Calculated properties

At the PBEsol, of the electrons alone, at long wavelengths level, rhombohedral Cd2BiHoO6 [R3, No. 146] shows a refractive index (RI) of 2.352 and a birefringence δ of 0.057. At the r2SCAN, of the electrons alone, at long wavelengths level, hexagonal BaNaP [P-62m, No. 189] shows a refractive index (RI) of 2.700 and a birefringence δ of 0.017. At the r2SCAN, of the electrons alone, at long wavelengths level, orthorhombic PaO5I [Pna2_1, No. 33] shows a refractive index (RI) of 1.987 and a birefringence δ of 0.069. According to r2SCAN, of the electrons alone, at long wavelengths, Na4Li3Mo3O12Cl [P-43n] has a refractive index (RI) of 1.545 and a birefringence δ of 0.000.